Relaxed structures from a DFT study of C on Si's site near the interface of SiO2 on 4H-SiC(11-20)

They can include metastable forms and reference structures, such as a clean host or a free molecule. Learned potentials proposed many of the starting structures, and made any amorphous part.

A periodic cell (C80H4O57Si106), relaxed in r2SCAN:
247
Lattice="10.6618 0 0 0 10.0772 0 0.455 0.5969 26.1351" pbc="T T T"
C 8.095 2.116 0.512
Si 2.798 0.16 0.614
C 2.818 2.083 0.579
C 6.411 9.522 0.609
Si 8.112 0.215 0.703
Si 4.565 5.192 0.713
C 4.545 7.082 0.654
C 10.043 7.226 0.729
Si 6.336 7.627 0.656
C 1.079 9.518 0.747
Si 1.014 2.639 0.761
Si 6.323 2.728 0.763
C 0.927 4.535 0.767
C 6.331 4.6 0.81
Si 9.914 5.357 0.766
Si 1.168 7.674 0.878
Si 9.013 2.733 2.124
Si 0.119 0.176 2.216
Si 5.44 0.154 2.157
Si 3.691 2.673 2.18
C 3.679 4.557 2.233
C 9.02 4.624 2.247
C 7.262 7.112 2.216
Si 3.712 7.717 2.244
Si 9.039 7.776 2.222
C 3.667 9.621 2.189
C 9.006 9.663 2.218
C 5.455 2.043 2.254
C 0.113 2.06 2.254
Si 1.906 5.167 2.277
Si 7.242 5.228 2.303
C 1.975 7.038 2.362
Si 2.794 0.172 3.743
Si 8.12 0.199 3.748
C 2.788 2.064 3.735
C 8.125 2.091 3.708
C 6.349 9.62 3.721
Si 1.005 2.685 3.787
Si 6.343 2.686 3.781
C 1.011 4.566 3.807
C 6.342 4.577 3.815
Si 4.571 5.204 3.777
Si 9.903 5.217 3.781
C 4.604 7.104 3.77
C 9.908 7.119 3.77
Si 1.029 7.724 3.815
Si 6.371 7.736 3.76
C 1.02 9.614 3.757
Si 0.125 0.172 5.302
Si 5.456 0.173 5.284
C 0.121 2.063 5.319
C 5.457 2.067 5.318
Si 3.678 2.688 5.29
Si 9.008 2.697 5.278
C 3.684 4.579 5.314
C 9.01 4.582 5.292
Si 1.91 5.207 5.329
Si 7.236 5.212 5.342
C 1.915 7.103 5.34
C 7.244 7.109 5.308
Si 3.693 7.729 5.305
Si 9.015 7.739 5.304
C 3.681 9.618 5.288
C 9.005 9.63 5.29
Si 2.791 0.172 6.834
Si 8.117 0.179 6.83
C 2.789 2.066 6.833
C 8.117 2.07 6.825
Si 9.901 5.208 6.81
C 4.578 7.106 6.841
C 9.905 7.105 6.836
Si 6.352 7.732 6.844
C 1.012 9.619 6.846
C 6.341 9.623 6.834
Si 1.01 2.69 6.858
Si 6.342 2.693 6.863
C 1.02 4.578 6.861
C 6.348 4.582 6.893
Si 4.577 5.21 6.855
Si 1.02 7.729 6.861
C 9.012 4.574 8.312
C 5.457 2.083 8.414
C 10.777 2.066 8.402
Si 3.674 2.689 8.379
Si 9.001 2.681 8.377
C 3.696 4.575 8.389
Si 1.926 5.208 8.394
Si 7.245 5.223 8.437
C 1.912 7.105 8.393
C 7.244 7.111 8.383
Si 3.684 7.731 8.373
Si 9.018 7.745 8.365
C 3.676 9.621 8.377
C 9.004 9.617 8.362
Si 5.455 10.248 8.388
Si 10.78 10.25 8.388
Si 9.968 5.279 9.756
C 8.086 1.992 9.895
C 2.773 2.064 9.905
C 1.039 4.577 9.932
Si 4.562 5.21 9.943
C 4.557 7.097 9.903
C 9.931 7.154 9.886
Si 1.032 7.748 9.925
Si 6.337 7.69 9.924
C 1.008 9.627 9.93
C 6.324 9.581 9.929
Si 8.095 10.194 9.904
Si 2.782 10.252 9.92
Si 0.992 2.686 9.952
Si 6.343 2.71 9.975
C 6.365 4.649 10.07
Si 3.65 2.684 11.439
C 7.204 6.944 11.446
Si 3.681 7.717 11.436
C 10.767 2.041 11.519
C 5.428 2.058 11.491
Si 8.954 2.474 11.479
C 3.663 4.564 11.466
Si 8.747 4.651 11.46
Si 1.902 5.218 11.488
C 7.004 5.276 11.46
C 1.903 7.113 11.471
Si 9.026 7.658 11.475
C 3.661 9.607 11.461
C 8.971 9.571 11.466
Si 5.431 10.239 11.461
Si 10.773 10.217 11.484
C 2.717 2.041 12.917
C 6.383 4.652 12.868
C 4.613 7.036 12.911
Si 6.329 2.721 13.015
Si 4.572 5.166 12.997
Si 6.355 7.7 12.953
Si 1.073 7.762 13.041
C 0.992 9.626 13.03
C 6.284 9.592 12.986
Si 2.754 10.242 12.998
Si 8.055 10.175 13.024
C 8.048 1.975 13.052
Si 0.996 2.721 13.075
C 1.096 4.622 13.086
Si 10.008 5.301 13.146
C 9.964 7.165 13.076
Si 3.551 2.595 14.439
Si 7.289 5.316 14.438
Si 3.846 7.689 14.415
Si 8.955 2.722 14.475
C 7.256 7.168 14.507
C 3.711 9.533 14.493
C 8.972 9.562 14.516
Si 10.684 10.22 14.534
C 10.705 2.038 14.605
C 5.346 2.062 14.556
C 3.717 4.494 14.6
C 9.025 4.611 14.574
Si 1.993 5.329 14.637
C 2.07 7.211 14.557
Si 9.013 7.72 14.588
Si 5.442 10.225 14.574
H 8.481 9.976 15.404
H 2.854 2.069 15.627
O 4.752 7.266 15.746
O 6.412 4.956 15.762
O 3.054 9.489 15.823
O 6.19 9.473 15.837
O 5.423 2.662 15.904
O 0.944 5.071 15.858
O 9.675 6.925 15.918
O 0.555 9.473 15.886
O 8.444 2.334 16.005
O 0.332 2.439 16.009
Si 4.971 4.265 15.987
Si 9.994 5.314 16.002
Si 6.287 7.825 15.977
Si 1.78 8.415 15.981
Si 9.685 2.791 16.978
O 9.624 4.405 17.308
O 4.381 4.634 17.431
O 6.934 7.479 17.43
O 1.656 7.609 17.364
O 9.686 2.018 18.363
Si 7.165 8.113 18.92
Si 4.558 4.281 18.991
Si 1.728 7.791 18.963
O 8.609 8.865 18.974
O 5.86 9.049 19.149
O 3.307 8.033 19.231
O 3.99 2.816 19.273
O 6.123 4.312 19.364
O 0.63 8.918 19.368
O 3.723 10.432 19.618
O 1.396 6.466 19.843
Si 9.313 2.091 19.931
O 3.751 5.321 19.901
Si 4.411 9.02 19.861
Si 9.83 9.196 20.012
O 7.198 7.071 20.15
Si 3.3 1.745 20.236
O 1.707 1.983 20.242
O 7.762 2.437 20.161
O 9.678 0.643 20.501
O 10.166 3.195 20.741
Si 6.878 3.686 20.654
Si 2.466 5.698 20.8
Si 0.993 2.968 21.308
O 7.746 4.855 21.334
O 1.752 4.389 21.402
O 9.715 8.37 21.387
O 4.603 8.643 21.42
Si 7.174 6.337 21.593
O 3.713 1.789 21.796
O 5.806 3.243 21.755
O 3.016 6.609 22.027
O 5.653 6.342 22.16
Si 4.412 7.36 22.386
Si 4.996 2.204 22.666
O 8.1 6.989 22.747
O 1.014 2.288 22.788
Si 8.981 8.34 22.819
O 5.893 0.915 22.979
O 7.986 9.571 23.124
Si 7.186 0.655 23.915
O 8.068 2.022 23.919
O 4.417 7.886 23.91
O 4.53 2.895 24.038
O 10.035 3.765 24.04
O 10.13 8.275 23.963
Si 0.854 3.127 24.16
O 2.219 4.018 24.336
O 7.583 4.557 24.43
Si 8.636 3.299 24.737
Si 3.634 3.666 25.119
Si 3.96 8.351 25.376
Si 10.298 8.981 25.399
O 6.469 10.467 25.374
O 4.313 5.096 25.526
Si 7.762 5.795 25.497
O 7.442 7.419 25.461
O 0.964 9.956 25.519
O 3.867 9.99 25.475
O 9.144 10.115 25.517
O 0.753 2.45 25.633
H 6.005 2.882 25.738
O 9.374 5.656 25.661
O 2.47 7.744 25.696
H 1.911 5.528 26.032

A periodic cell (C161H8O114Si211), relaxed in HSE06:
494
Lattice="10.6618 10.0772 0 -10.6618 10.0772 0 0.455 0.5969 26.1351" pbc="T T T"
C -2.559 12.19 0.547
C 8.105 12.19 0.546
C -4.247 9.519 0.624
C 6.416 9.518 0.624
Si -7.862 10.228 0.636
Si 2.8 10.226 0.634
C -7.835 12.151 0.601
C 2.827 12.151 0.597
Si 4.572 5.186 0.744
C -6.112 7.074 0.67
C 4.55 7.074 0.67
Si -4.32 7.619 0.679
Si 6.342 7.618 0.679
Si -2.546 10.286 0.733
Si 8.117 10.286 0.733
Si 4.572 15.264 0.741
Si 1.025 2.634 0.782
C 0.936 4.529 0.799
C -4.326 4.594 0.842
Si -0.739 5.35 0.809
C -0.612 7.219 0.755
C -9.584 9.512 0.762
C 1.078 9.511 0.761
Si 1.024 12.71 0.78
Si -4.332 12.802 0.792
Si 6.331 12.802 0.788
C 0.934 14.606 0.797
C -4.326 14.671 0.848
Si -0.74 15.428 0.808
C -0.612 17.297 0.754
Si 1.175 7.668 0.905
Si 1.174 17.745 0.905
Si 0.127 0.169 2.235
Si -1.641 2.727 2.153
C -3.391 7.106 2.236
C 7.271 7.106 2.236
Si -1.615 7.77 2.248
C -6.988 9.614 2.207
C 3.674 9.614 2.205
C -1.648 9.656 2.244
C 9.015 9.656 2.243
Si -5.214 10.223 2.174
Si 0.126 10.245 2.235
Si 5.448 10.222 2.172
Si -6.964 12.742 2.2
Si 3.697 12.741 2.196
Si -1.642 12.803 2.153
Si -1.615 17.847 2.246
C 0.12 2.053 2.273
C 3.686 4.549 2.26
C -1.634 4.618 2.288
Si -3.411 5.223 2.328
Si 1.913 5.159 2.306
Si -6.943 7.71 2.26
Si 3.72 7.71 2.26
C -5.201 12.111 2.276
C 0.119 12.129 2.271
C 5.461 12.11 2.272
C 3.684 14.625 2.256
C -1.635 14.695 2.287
Si 1.912 15.236 2.303
Si -3.411 15.3 2.335
C 1.985 7.029 2.386
C 1.984 17.106 2.385
C -4.306 9.615 3.736
C 6.357 9.614 3.734
C 2.792 12.133 3.747
C -2.529 12.163 3.731
C 8.133 12.163 3.731
Si 1.013 2.678 3.805
C -4.313 4.569 3.828
C 1.019 4.559 3.834
Si -0.749 5.211 3.821
Si 4.58 5.198 3.799
C -6.049 7.097 3.784
C -0.745 7.112 3.794
C 4.614 7.097 3.784
Si -4.282 7.731 3.776
Si 1.037 7.717 3.834
Si 6.381 7.729 3.776
C -9.634 9.608 3.772
C 1.027 9.607 3.772
Si -7.861 10.243 3.758
Si 2.8 10.241 3.756
Si -2.536 10.27 3.77
Si 8.127 10.271 3.769
C -7.868 12.135 3.752
Si -4.311 12.757 3.799
Si 1.012 12.754 3.802
Si 6.351 12.756 3.794
C -4.311 14.648 3.841
C 1.016 14.636 3.83
Si -0.751 15.289 3.82
Si 4.578 15.274 3.794
C -0.745 17.19 3.792
Si 1.037 17.795 3.833
Si 0.133 0.167 5.314
C 0.129 2.057 5.334
Si -1.645 2.691 5.3
C -1.642 4.578 5.343
C 3.693 4.573 5.333
Si -3.42 5.205 5.349
C -3.408 7.103 5.319
C 7.256 7.102 5.318
Si -6.961 7.723 5.314
Si -1.637 7.731 5.324
Si 3.701 7.721 5.315
C -6.973 9.612 5.298
C -1.649 9.622 5.307
C 3.688 9.61 5.297
C 9.014 9.623 5.305
Si -5.198 10.245 5.294
Si 0.132 10.243 5.314
Si 5.463 10.241 5.291
C -5.197 12.138 5.331
C 0.127 12.133 5.331
C 5.461 12.133 5.323
Si -6.975 12.76 5.302
Si -1.645 12.769 5.299
Si 3.683 12.757 5.298
C 3.686 14.648 5.325
C -1.643 14.655 5.34
Si 1.914 15.278 5.347
Si -1.636 17.81 5.322
Si 1.919 5.201 5.351
C 1.925 7.097 5.356
Si -3.416 15.285 5.364
C 1.925 17.174 5.354
C -6.076 7.099 6.846
C 4.588 7.099 6.846
Si -4.304 7.729 6.85
Si 6.362 7.724 6.848
C -4.313 9.62 6.839
C 6.351 9.611 6.834
Si -7.862 10.246 6.841
Si -2.536 10.25 6.844
Si 2.797 10.242 6.839
Si 8.126 10.248 6.843
C -7.862 12.141 6.841
C -2.537 12.142 6.84
C 2.792 12.136 6.835
C 8.123 12.14 6.84
Si 1.021 2.685 6.869
C -4.314 4.57 6.875
C 1.034 4.573 6.884
Si -0.746 5.207 6.871
Si 4.588 5.206 6.87
C -0.745 7.103 6.858
Si 1.03 7.724 6.874
C -9.639 9.615 6.852
C 1.02 9.613 6.853
Si -4.31 12.768 6.87
Si 1.016 12.761 6.866
Si 6.345 12.757 6.861
C 1.021 14.65 6.876
C -4.303 14.655 6.909
Si -0.75 15.286 6.865
Si 4.573 15.28 6.862
C -0.744 17.182 6.855
Si 1.031 17.804 6.872
C 0.124 2.062 8.405
Si -1.652 2.684 8.386
C -1.643 4.573 8.394
C 3.722 4.576 8.414
Si -3.418 5.204 8.399
Si 1.931 5.206 8.417
C -3.411 7.1 8.381
C 1.922 7.102 8.403
C 7.258 7.103 8.376
Si -6.965 7.725 8.377
Si -1.638 7.728 8.388
Si 3.696 7.722 8.377
C -6.974 9.617 8.378
C -1.65 9.617 8.379
C 3.682 9.61 8.378
C 9.014 9.617 8.377
Si 0.125 10.249 8.389
Si 5.461 10.227 8.383
Si -5.198 10.258 8.386
C 0.121 12.141 8.404
C 5.454 12.127 8.398
C -5.192 12.166 8.416
Si -6.974 12.767 8.382
Si -1.651 12.766 8.383
Si 3.675 12.757 8.377
C 3.677 14.647 8.397
C -1.639 14.651 8.386
Si -3.397 15.293 8.446
Si 1.898 15.284 8.412
C 1.921 17.179 8.4
Si -1.635 17.809 8.383
Si 0.127 20.324 8.389
Si 1.009 2.682 9.949
C -4.307 4.569 9.933
C 1.028 4.571 9.942
Si -0.745 5.205 9.92
C -6.07 7.094 9.898
C -0.739 7.101 9.917
C 4.59 7.097 9.897
Si -4.297 7.725 9.912
Si 1.029 7.732 9.93
Si 6.376 7.672 9.923
C -9.653 9.616 9.927
C -4.317 9.615 9.915
C 1.005 9.628 9.93
C 6.352 9.58 9.924
Si -7.875 10.241 9.914
Si -2.543 10.248 9.914
Si 2.784 10.244 9.913
Si 8.117 10.23 9.915
C -7.878 12.132 9.898
C -2.546 12.139 9.918
C 2.773 12.137 9.901
C 8.113 12.129 9.921
Si 0.997 12.772 9.949
Si 6.339 12.756 9.936
Si -0.802 15.293 9.928
Si 4.579 15.278 9.926
C -0.739 17.18 9.909
Si 1.029 17.803 9.928
Si 4.626 5.212 9.959
Si -4.298 12.801 9.968
C 0.989 14.657 9.955
C -4.196 14.726 10.097
C -1.631 4.572 11.448
C 3.693 4.559 11.447
C -3.381 7.101 11.436
Si -6.959 7.711 11.423
Si 3.701 7.717 11.417
C -6.985 9.602 11.447
C -1.661 9.621 11.445
C 3.672 9.604 11.445
C 8.986 9.581 11.445
Si 5.441 10.236 11.443
Si -5.221 10.253 11.446
Si -6.996 12.757 11.421
Si 3.66 12.754 11.428
C -1.837 14.726 11.436
C -3.404 15.278 11.438
C -3.381 16.968 11.428
Si -1.632 17.753 11.448
C 0.099 2.065 11.504
Si -1.666 2.683 11.456
Si -3.408 5.203 11.46
Si 1.931 5.209 11.467
C 1.929 7.104 11.452
Si -1.613 7.734 11.451
Si 0.104 10.274 11.466
C -5.22 12.144 11.475
C 5.437 12.132 11.473
C 0.078 12.189 11.505
Si -1.705 12.805 11.453
C 3.685 14.637 11.456
Si 1.916 15.287 11.47
C 1.929 17.18 11.453
Si 0.106 20.314 11.466
C -4.178 14.728 12.797
Si 4.642 5.168 12.94
C -6.012 7.034 12.892
C 4.647 7.037 12.878
Si -4.278 7.738 12.944
Si 6.394 7.684 12.918
C -7.934 12.11 12.89
C 2.717 12.112 12.9
Si -0.763 15.315 12.936
Si 1.011 2.718 13.049
C -4.289 4.566 13.011
C 1.079 4.617 13.032
Si -0.713 5.228 12.956
C -0.707 7.111 12.989
Si 1.071 7.748 12.997
C -4.358 9.628 12.971
C 0.991 9.627 12.993
C 6.311 9.593 12.957
Si -7.902 10.233 12.975
Si -2.582 10.228 12.974
Si 2.758 10.232 12.976
Si 8.079 10.211 12.972
C -2.582 12.123 12.981
C 8.078 12.113 12.985
Si -4.31 12.812 12.987
Si 6.325 12.758 13.023
C 1.046 14.702 13.023
Si 4.591 15.233 12.996
C -0.708 17.19 12.993
Si 1.072 17.819 13.002
C 0.995 19.693 12.998
Si 0.999 12.807 13.052
Si -1.688 2.728 14.429
Si -6.801 7.693 14.386
Si 3.862 7.677 14.376
Si -7.086 12.681 14.397
Si 3.56 12.666 14.418
Si -1.692 12.809 14.426
Si -3.352 15.388 14.384
C 3.755 4.502 14.536
C -1.627 4.609 14.463
Si -3.381 5.301 14.487
C -3.4 7.163 14.493
C 2.078 7.209 14.513
C 7.268 7.162 14.479
Si -1.639 7.7 14.511
C -6.947 9.538 14.473
C 3.712 9.518 14.466
C -1.676 9.558 14.453
C 8.986 9.559 14.455
Si -5.212 10.241 14.547
Si 0.031 10.221 14.497
Si 5.446 10.203 14.548
Si 10.694 10.218 14.496
C 5.349 12.108 14.54
C -5.293 12.153 14.529
C -1.624 14.686 14.453
C 2.078 17.289 14.52
Si -1.64 17.784 14.51
C 0.059 2.038 14.58
Si 2.005 5.328 14.562
C 0.052 12.118 14.583
C 3.71 14.57 14.571
Si 1.975 15.409 14.577
H -2.171 9.932 15.356
H 8.494 9.937 15.357
H -7.78 12.178 15.597
H 2.873 12.154 15.62
O -5.901 7.285 15.722
O 4.765 7.258 15.709
O -4.232 15.028 15.704
O -4.243 5.005 15.842
O 0.978 5.054 15.793
O -0.95 6.92 15.827
O -7.606 9.488 15.778
O -4.462 9.487 15.804
O 0.565 9.465 15.841
O 3.064 9.475 15.777
O 6.201 9.459 15.806
O 5.469 12.76 15.835
O 0.949 15.142 15.805
O -0.967 17.005 15.832
O 0.559 19.545 15.846
Si -0.629 5.314 15.887
Si 6.298 7.815 15.948
Si 1.788 8.409 15.943
O -2.215 12.425 15.949
O -5.229 12.746 15.858
Si -5.673 14.347 15.945
Si -0.657 15.397 15.888
Si 1.785 18.494 15.947
O 0.338 2.435 15.965
Si -4.368 7.843 15.957
O 8.46 12.423 15.956
O 0.325 12.518 15.969
Si 4.98 14.347 15.969
Si -0.966 2.816 16.924
Si -0.985 12.896 16.923
O -1.039 4.434 17.195
O -1.072 14.514 17.192
O 1.666 7.625 17.338
O 1.668 17.708 17.341
O 4.413 4.625 17.396
O -3.727 7.521 17.416
O 6.931 7.486 17.41
O 4.356 14.659 17.411
O -0.964 2.091 18.33
O -0.982 12.17 18.328
Si 1.716 7.805 18.938
Si -3.508 8.132 18.912
Si 7.152 8.115 18.902
Si 1.715 17.886 18.942
O -2.07 8.886 18.984
O 8.591 8.868 18.972
Si -6.105 14.367 18.963
Si 4.542 14.361 18.978
O 5.842 9.041 19.136
O -7.379 8.066 19.235
O 3.286 8.062 19.228
O -4.819 9.052 19.155
O 0.608 8.918 19.339
O -6.682 12.91 19.261
O 3.99 12.903 19.305
O 0.604 18.999 19.338
O -4.552 14.4 19.372
O 6.102 14.412 19.366
O -6.932 10.458 19.619
O 3.733 10.45 19.629
O 3.734 5.339 19.846
O 1.39 6.481 19.819
O 1.386 16.564 19.824
Si -1.341 2.134 19.896
Si -6.266 9.04 19.865
Si 4.401 9.03 19.859
Si -1.34 12.211 19.899
O 3.728 15.42 19.857
Si -0.838 9.224 20.001
Si -0.846 19.295 19.994
O -3.468 7.08 20.129
O 7.187 7.076 20.13
O -2.887 12.552 20.146
O 7.774 12.564 20.126
Si -7.351 11.844 20.241
O 1.719 1.996 20.264
Si 3.309 11.83 20.264
O 1.719 12.069 20.273
O -0.973 10.758 20.444
O 9.667 10.751 20.438
Si 6.873 13.787 20.645
O -0.484 3.21 20.733
O -0.482 13.297 20.724
Si -3.781 13.785 20.654
Si 2.467 5.716 20.767
Si 2.46 15.798 20.774
Si 1 2.993 21.311
O -2.933 4.882 21.331
Si 0.997 13.072 21.312
O -2.919 14.959 21.329
O 1.759 4.412 21.383
O -0.934 8.441 21.401
O -6.084 8.671 21.426
O 4.594 8.657 21.417
O 1.754 14.492 21.389
O -0.937 18.513 21.396
Si -3.491 6.369 21.58
Si -3.487 16.442 21.582
O -6.919 11.891 21.793
O 3.733 11.867 21.818
O -4.827 13.328 21.772
O 5.824 13.315 21.755
O 3.026 6.615 21.996
O 3.018 16.699 22.003
O -5.007 6.387 22.155
O 5.661 6.376 22.163
Si -6.262 7.383 22.385
Si 4.407 7.375 22.384
O -2.554 7.025 22.719
Si -5.649 12.3 22.68
Si 5.013 12.295 22.683
O -2.552 17.102 22.72
O 1.023 2.331 22.797
Si -1.674 8.371 22.827
O 1.012 12.408 22.796
Si -1.671 18.447 22.825
O -4.756 11.017 23.016
O 5.911 11.016 23.019
O -2.67 9.591 23.155
O 7.995 9.591 23.155
O -6.274 7.886 23.916
O 4.387 7.885 23.913
O -0.535 8.284 23.981
Si -3.466 10.748 23.951
Si 7.201 10.747 23.952
O -2.577 12.105 23.967
O 8.089 12.104 23.968
O -6.128 12.99 24.047
O 4.541 12.998 24.046
O -0.532 18.363 23.978
O -0.616 3.773 24.079
O -0.62 13.852 24.082
Si 0.865 3.143 24.183
Si 0.861 13.22 24.183
O 2.228 4.029 24.372
O 2.226 14.103 24.368
O -3.063 4.557 24.47
O -3.068 14.634 24.474
Si -2.009 3.304 24.781
Si -2.013 13.381 24.783
Si 3.643 3.666 25.144
Si 3.643 13.744 25.141
Si -6.705 8.343 25.392
Si 3.957 8.341 25.39
Si -0.361 8.975 25.424
O -4.178 10.472 25.408
O 6.486 10.471 25.408
Si -0.36 19.052 25.422
Si -2.89 5.786 25.538
O -3.211 7.405 25.491
O 7.449 7.404 25.491
O -6.792 9.98 25.501
O 3.871 9.978 25.5
Si -2.892 15.863 25.542
O 0.771 2.451 25.648
O 4.324 5.088 25.561
O 0.965 9.949 25.555
O -1.513 10.107 25.551
O 9.149 10.107 25.55
O 0.768 12.527 25.648
O 4.32 15.167 25.559
O 0.965 20.027 25.556
O -1.283 5.639 25.712
O 2.471 7.738 25.723
O -1.285 15.717 25.712
O 2.471 17.817 25.724
H -4.65 12.965 25.761
H 6.016 12.964 25.756
H 1.915 5.527 26.064
H 1.913 15.603 26.061
